{"formula": "Cu2CrSe4", "sg": "P-42m", "xc": "DD-r²SCANH with spin-orbit coupling", "excess of the least direct gap over the band gap by DD-r2SCANH [eV]": 0.11}
{"formula": "KNaLaNbO₅", "sg": "P4/nmm", "xc": "DD-r²SCANH with spin-orbit coupling", "excess of the least direct gap over the band gap by DD-r2SCANH [eV]": 0.06}
{"formula": "kesterite Cu₂ZnGeS₄", "xc": "DD-r²SCANH with spin-orbit coupling", "excess of the least direct gap over the band gap by DD-r2SCANH [eV]": 0.00}
{"formula": "Mo2SeS3", "sg": "P3m1", "xc": "DD-r²SCANH with spin-orbit coupling", "excess of the least direct gap over the band gap by DD-r2SCANH [eV]": 0.41}
{"formula": "Cd4ZnTe5", "sg": "R3m", "xc": "DD-r²SCANH with spin-orbit coupling", "excess of the least direct gap over the band gap by DD-r2SCANH [eV]": 0.00}
{"formula": "Sr₃AlO₄F", "sg": "I4/mcm", "xc": "DD-r²SCANH with spin-orbit coupling", "excess of the least direct gap over the band gap by DD-r2SCANH [eV]": 0.38}
{"formula": "LiCuIn₂Te₄ (lithium copper indium telluride)", "sg": "I4̄", "xc": "DD-r²SCANH with spin-orbit coupling", "excess of the least direct gap over the band gap by DD-r2SCANH [eV]": 0.00}
{"formula": "Al₂S₃ (aluminum sulfide)", "sg": "R3̄c", "xc": "DD-r²SCANH", "excess of the least direct gap over the band gap by DD-r2SCANH [eV]": 0.31}
{"formula": "Ga₃AlP₄ (gallium aluminum phosphide)", "sg": "I4̄2m", "xc": "DD-r²SCANH with spin-orbit coupling", "excess of the least direct gap over the band gap by DD-r2SCANH [eV]": 0.03}
{"formula": "Ba2CaUO6", "sg": "P21/c", "xc": "DD-r²SCANH with spin-orbit coupling", "excess of the least direct gap over the band gap by DD-r2SCANH [eV]": 0.00}
{"formula": "Na2GeS3", "sg": "P21/c", "xc": "DD-r²SCANH with spin-orbit coupling", "excess of the least direct gap over the band gap by DD-r2SCANH [eV]": 0.00}
{"formula": "Mg₂CdZnSe₄ (magnesium cadmium zinc selenide)", "sg": "Pmn2₁", "xc": "DD-r²SCANH with spin-orbit coupling", "excess of the least direct gap over the band gap by DD-r2SCANH [eV]": 0.00}
{"formula": "Li₃TlNb₈O₂₂ (lithium thallium niobium oxide)", "sg": "P1", "xc": "DD-r²SCANH with spin-orbit coupling", "excess of the least direct gap over the band gap by DD-r2SCANH [eV]": 0.05}
{"formula": "kesterite-type Cu₂ZnSnS₄", "xc": "DD-r²SCANH with spin-orbit coupling", "excess of the least direct gap over the band gap by DD-r2SCANH [eV]": 0.00}
{"formula": "CdAlSbTe", "sg": "Pmn2₁", "xc": "DD-r²SCANH with spin-orbit coupling", "excess of the least direct gap over the band gap by DD-r2SCANH [eV]": 0.00}
{"formula": "Sr₂VO₄Cl", "sg": "Pbcm", "xc": "DD-r²SCANH with spin-orbit coupling", "excess of the least direct gap over the band gap by DD-r2SCANH [eV]": 0.00}
{"formula": "TiNF", "sg": "Pmmn", "xc": "DD-r²SCANH", "excess of the least direct gap over the band gap by DD-r2SCANH [eV]": 0.00}
{"formula": "Mg3SeS2", "sg": "Cc", "xc": "DD-r²SCANH with spin-orbit coupling", "excess of the least direct gap over the band gap by DD-r2SCANH [eV]": 0.00}
{"formula": "SbAsSe3", "sg": "Pnma", "xc": "DD-r²SCANH with spin-orbit coupling", "excess of the least direct gap over the band gap by DD-r2SCANH [eV]": 0.05}
{"formula": "(C₄H₄N₂)(C₂I₂)", "sg": "P1̄", "xc": "DD-r²SCANH with spin-orbit coupling", "excess of the least direct gap over the band gap by DD-r2SCANH [eV]": 0.14}
{"formula": "HgIn₂Se₃ (mercury indium selenide)", "sg": "C2/m", "xc": "DD-r²SCANH with spin-orbit coupling", "excess of the least direct gap over the band gap by DD-r2SCANH [eV]": 0.09}
{"formula": "NaInS₂ (sodium indium sulfide)", "sg": "R3̄m", "xc": "DD-r²SCANH with spin-orbit coupling", "excess of the least direct gap over the band gap by DD-r2SCANH [eV]": 0.24}
{"formula": "Ba₂ZnS₃ (barium zinc sulfide)", "sg": "Pnma", "xc": "DD-r²SCANH with spin-orbit coupling", "excess of the least direct gap over the band gap by DD-r2SCANH [eV]": 0.00}
{"formula": "LiYW₂O₈ (lithium yttrium tungsten oxide)", "sg": "P2/c", "xc": "DD-r²SCANH with spin-orbit coupling", "excess of the least direct gap over the band gap by DD-r2SCANH [eV]": 0.11}